Computed values

interstitial N at the (112)[1-10] symmetric tilt grain boundary in C11b MoSi2, 2.44 solute atoms per nm² by r2SCAN + Landauer transport (remark: this method missed its lab check on pure metals' clean boundaries; may not be converged; sensitive to the cell, as the crystal has few channels) -> added area-specific resistance vs. the undoped boundary 13.8 fΩ m², ASR (area-specific resistance) 28.6 fΩ m², electron reflection coefficient R (mean) 78.8 %, areal Landauer conductance 0.02753 ×10¹⁵ S/m²
aqueous half-reaction [Pd(OH)3(H2O)3]⁺ + 2 H⁺ + 2 e⁻ ⇌ [Pd(OH)(H2O)3]⁺ + 2 H2O by ωB97M-V/SMD//B3LYP-D4 with no outer waters (remark: this method missed its lab check; the method's mean absolute error on like measurements is 0.49 V) -> standard reduction potential vs. SHE 1.71 V
Zr in hcp Ru at the symmetric tilt grain boundary with boundary plane (10-12) and rotation axis [1-210], one solute atom per 0.69 nm² by DFT (r2SCAN) (remark: not checked against measurements) -> solute segregation energy at the fracture surface, lowest-energy site of both surfaces, relative to a substitutional site in bulk Ru (negative means attraction to the surface) -1.60 eV
amorphous InGaZnO4 with 6.9 OH/nm², tricarbonyl(trimethylenemethane)ruthenium adsorbed on a full inhibitor layer of (dimethylamino)trimethylsilane (bound by SiMe3(NMe2) + H* → SiC3H9* + C2H7N; 3.4 per nm²), 1.16 nm² cell by r2SCAN+rVV10 (remark: one patch of a glass that a learned potential made; the slab has a lower form) -> shortest H···H distance between the molecule and an inhibitor 2.26 Å, Ru height of the precursor above the pristine layer's top heavy atom 3.6 Å, net Bader charge of the adsorbed molecule -0.01 e
atomic N adlayer on Al/Ni-terminated NiAl(110), 0.94 nm² cell by rev-vdW-DF2 (remark: the surface itself rearranges; lies above a mixture of thinner and denser layers in rev-vdW-DF2) -> work function at an adsorbate density of 8.5 nm⁻² 4.79 eV, average Bader charge per adsorbate at a coverage of 8.5 nm⁻² -1.84 e
amorphous In-Ga-Zn oxide (In:Ga:Zn = 1:2:1), In atom (bonded to 5 O at 2.05 to 2.26 Å), defect-free, quenched sample 2 by r2SCAN with semicore states (remark: such values missed their lab check, which had only other elements; a learned potential made the glass) -> ¹¹⁵In quadrupolar coupling constant C_Q -283 MHz
c-Si, (Sb_Si + C_i) complex, charge -1, atom: Sb with 5 Si at 2.56 to 2.88 Å, part of the defect by r2SCAN ΔSCF (remark: such values missed their lab check, which had only other elements; one k-point can split like atoms by about 0.3 eV) -> Sb 3d XPS chemical shift vs. Sb on the Si site (q = +1) -0.96 eV, Sb 3d BE shift due to initial-state effects, relative to the Sb-on-Si defect at q = +1 -0.85 eV, final-state relaxation contribution to the Sb 3d BE shift (reference: Sb on the Si sublattice at charge +1) -0.11 eV
gas-phase ion-pair formation e⁻ + WEtCl5 → WCl5⁻ + C2H5⁺ + e⁻ by B2GP-PLYP-D3(BJ)//ωB97X-D3(BJ) (remark: not checked against measurements) -> thermochemical threshold E_th(0 K) 5.90 eV